1. Fe1 Mg6 O8 (Fm-3m, cubic), nitrogen dopant on an oxygen site (N_O) (5-fold site), site fraction 1/16: r2SCAN meta-GGA density of states within about 0.4 eV of the Fermi energy 0.055 states/eV per atom, spin polarization ratio near the Fermi energy 63.38 %, net spin magnetisation per cell 7 μB, highest spin magnetic moment among all atomic sites 3.274 μB
2. Zr3Ti2Zn (P4/mmm): PET-MAD-S 1.6 (machine-learned potential) G_VRH 27.01 GPa, E_VRH 73.47 GPa, C11 127.7 GPa, C12 57.59 GPa, C13 80.03 GPa, C33 96.87 GPa
3. LaPdAuGe2 (P4/nmm), (100) surface, 6.6 Å film: r2SCAN meta-GGA ⟨d_NN⟩ 2.658 Å, z_max − z_min of the slab's atomic positions 4.667 Å, shortest interatomic distance d_min 2.446 Å
4. Cu4 In3 Sn1 (Pmm2, orthorhombic): HSE06 hybrid DFT density of states within about 0.4 eV of the Fermi energy 0.271 states/eV per atom
5. Ba1 N3 W1 (P1, triclinic), neutral barium vacancy defect (Vac_Ba) (site 1 of 2), periodic cell with 30 atoms: DFT (PBEsol) (remark: doubtful: the cell isn't fully relaxed) net spin magnetisation per cell 0.004 μB, highest spin magnetic moment among all atomic sites 0.174 μB
6. Ba3V2O8 (R-3m), Ru substituting for V, 1 in 8: HSE06 hybrid DFT theoretical HOMO-LUMO gap 1.799 eV, net spin magnetisation per cell 1 μB, highest spin magnetic moment among all atomic sites 0.632 μB
7. ordered BaZr0.5Ti0.5O3 (P4mm, tetragonal), neutral zirconium self-interstitial (Zr_i), periodic cell with 30 atoms: r2SCAN meta-GGA net spin magnetisation per cell 2 μB
8. ordered Mg0.75Cd0.125Zn0.125O (C2/m, monoclinic), neutral fluorine interstitial (F_i), 32-atom supercell, elemental reference states: HSE06 hybrid DFT energy of formation 0.87 eV